First-principles data

HSE06-D3//r2SCAN+rVV10 run on acetic acid adsorbed on aminated monoclinic HfO2(001), with 3.8 bridging NH2 and 3.8 bridging OH per nm², coverage 0.95 per nm², intact (remark: not checked against measurements; the surface is metastable, as it has a lower form; at best metastable, as a reacted form is lower in r2SCAN+rVV10; a bond of the surface opens) finished: adsorbate binding energy Eb (more negative = stronger binding) = -1.16 eV
RPBE-D3//r2SCAN+rVV10 run on B2H6/hydroxylated α-Al2O3(0001), bridging OH density 15.3 nm⁻², associative (non-dissociative) adsorption at 0.73 nm⁻² (remark: not checked against measurements) finished: adsorbate binding energy Eb (more negative = stronger binding) = -0.44 eV
ωB97M-V//r2SCAN+rVV10 run on 1,3-dimethylimidazol-2-ylidene adsorbed on amorphous SiO2 with 4.1 OH per nm², associative (non-dissociative) adsorption at 0.69 nm⁻² (remark: the same calculation in r2SCAN+rVV10 missed its lab check; one small patch, and a learned potential made the glass; the surface is metastable, as it has a lower form; at best metastable, as a reacted form is lower in r2SCAN+rVV10) finished: adsorbate binding energy Eb (more negative = stronger binding) = -1.21 eV
HSE06-D3//r2SCAN+rVV10 run on CF4 on the hydroxylated (001) facet of anatase-phase TiO2 carrying 4.7 terminal OH groups per nm², associative (non-dissociative) adsorption at 0.78 nm⁻² (remark: not checked against measurements; the real surface's reconstruction is left out) finished: adsorbate binding energy Eb (more negative = stronger binding) = -0.21 eV
rev-vdW-DF2//r2SCAN+rVV10 run on pyrrole adsorbed on Si(100)-(2×1), with one H on each dimer atom, coverage 0.85 per nm², intact (remark: not checked against measurements) finished: adsorbate binding energy Eb (more negative = stronger binding) = -0.28 eV
rev-vdW-DF2 run on N2H4 adsorbed on Mo(110) with a precoverage of 2.9 (CH3)3CN nm⁻², A = 1.75 nm² (remark: this method missed its lab check on clean surfaces) finished: adsorption energy ΔE_ads (exothermic negative) = -0.98 eV
rev-vdW-DF2//r2SCAN+rVV10 run on 1,2,4-triazole adsorbed on amorphous Si3N4 with 4.3 NH2 and 4.3 NH per nm², associative (non-dissociative) adsorption at 0.86 nm⁻² (remark: not checked against measurements; one small patch, and a learned potential made the glass; the surface is metastable, as it has a lower form) finished: adsorbate binding energy Eb (more negative = stronger binding) = -1.02 eV
rev-vdW-DF2 run on CO adsorbed on Ru(10-15) (remark: this method missed its lab check) finished: adsorption energy ΔE_ads (exothermic negative) = -2.17 eV, formation energy E_f with respect to gaseous CH4, H2O and H2 = 0.58 eV
HSE06-D3//r2SCAN+rVV10 run on Ru(EtCp)2 adsorbed on bare monoclinic ZrO2(-111), associative (non-dissociative) adsorption at 0.75 nm⁻² (remark: not checked against measurements) finished: adsorbate binding energy Eb (more negative = stronger binding) = -1.46 eV